TiNi4IrAl2 in I4/mmm, partner: Cu(001) / DFT-r2SCAN / r2SCAN work of adhesion to Cu(001) 2.77 J/m^2 / r2SCAN wetting ratio with Cu(001) 0.79
T2-Ta5SiB2, partner: Cu(001) / DFT-r2SCAN / r2SCAN work of adhesion to Cu(001) 3.56 J/m^2
CsSc4Zr8N15 in C2/m, partner: Cu(001) / DFT-r2SCAN / r2SCAN work of adhesion to Cu(001) 0.05 J/m^2 / r2SCAN wetting ratio with Cu(001) 0.01 / specific interfacial energy in contact with copper (001) using the r2SCAN functional 1.95 J/m^2
Sc5Zr4N10 in C2/m / DFT-r2SCAN / r2SCAN work of adhesion to Cu(001) 1.17 J/m^2 / specific interfacial energy in contact with copper (001) using the r2SCAN functional 1.89 J/m^2 / r2SCAN wetting ratio with Cu(001) 0.33
Ta3W2SiB2 in I4cm, partner: Cu(001) / DFT-r2SCAN / r2SCAN work of adhesion to Cu(001) 3.35 J/m^2 / r2SCAN wetting ratio with Cu(001) 0.96
Heusler Ru2TiAl in Fm-3m, partner: Cu(001) / DFT-r2SCAN / r2SCAN work of adhesion to Cu(001) 3.39 J/m^2 / r2SCAN wetting ratio with Cu(001) 0.97 / specific interfacial energy in contact with copper (001) using the r2SCAN functional 0.82 J/m^2
Nb2WB2 in P4/mbm, partner: Cu(001) / DFT-r2SCAN / r2SCAN work of adhesion to Cu(001) 3.41 J/m^2 / r2SCAN wetting ratio with Cu(001) 0.98 / specific interfacial energy in contact with copper (001) using the r2SCAN functional 1.56 J/m^2